Computed values

r2SCAN+D3(BJ) run on Zr3S2Se4 in R3, rhombohedral finished: electron effective mass m* = 0.58 m_e
r²SCAN run on InAl4P4As in R3m, rhombohedral finished: electron effective mass m* = 0.34 m_e
PBEsol run on ZnBAlS4 in I-4, tetragonal finished: electron effective mass m* = 0.80 m_e
r2SCAN+rVV10 run on AgCr2BiCl8 in I422, tetragonal (remark: not the ground state) finished: electron effective mass m* = 1.46 m_e
LMBJ run on CsBaAs in P4/nmm, tetragonal (remark: doubtful) finished: electron effective mass m* = 0.99 m_e
r2SCAN+rVV10 run on Cu2MgTiS2Se2 in Fmm2 finished: electron effective mass m* = 0.78 m_e
PBEsol run on Cs2PoBr2Cl4 in I4/mmm, tetragonal finished: electron effective mass m* = 0.53 m_e
r²SCAN run on Ga5P4As in R3m, rhombohedral finished: electron effective mass m* = 0.31 m_e
r²SCAN run on AuCNS in Pnnm, orthorhombic finished: electron effective mass m* = 0.81 m_e
LDA run on LiNaAg2I4 in I-42m, tetragonal finished: electron effective mass m* = 0.25 m_e
LDA run on Mg4ZnSe5 in R-3m finished: electron effective mass m* = 0.25 m_e
HSE06 run on In4AlAs5 in I-4 finished: electron effective mass m* = 0.05 m_e